DFT results

RPBE predicts that Ni at the [1-210](10-12) STGB in hcp Ru (tilt axis [1-210], boundary plane (10-12)) (Γ = 1/0.69 atoms/nm²) (remark: the same calculation in r2SCAN missed its lab check) has a segregation energy at the preferred site with respect to the substitutional position in bulk Ru (negative = exothermic) of -0.48 eV.